Computed values

Crystal, Case, Theory, Remark, "Base-10 logarithm of the per-site net rate in s⁻¹ at 150 °C, assuming no competing reactions", "Base-10 logarithm of the per-site net rate in s⁻¹ at 250 °C, assuming no competing reactions", "Base-10 logarithm of the per-site net rate in s⁻¹ at 350 °C, assuming no competing reactions"
amorphous HfO2 with 6.7 OH per nm², "reaction O-H* + Hf(NMe2)4 → O-Hf(NMe2)3* + HNMe2 (Hf(NMe2)4 = tetrakis(dimethylamido)hafnium) at a full inhibitor layer of 1-octanethiol (bound by OctSH + OH* → C8H17S* + H2O; 4.2 per nm²), 1.19 nm² cell, gas at 10 Pa", transition-state theory on HSE06-D3(BJ)//r2SCAN+rVV10, "not checked against measurements; from a constrained structure, not a true saddle; one patch of a glass that a learned potential made; the final products' energy is unknown; with estimated vibrations", -56.4, -46.7, -40.0